Simulation summary

Q: What does r2SCAN give for a Si vacancy with added H near the interface of SiO2 on Si0.75Ge0.25(001) strained to Si (3.5 Å into the Si0.75Ge0.25 from interface 1) (remark: one site in one model; one charge is only metastable; the defect moves or rebonds away from this site; the same calculation in HSE06 missed its lab check)?
A: The trap energy ET − EV for the +1/0 transition, with respect to the Si0.75Ge0.25 valence band is -0.38 eV.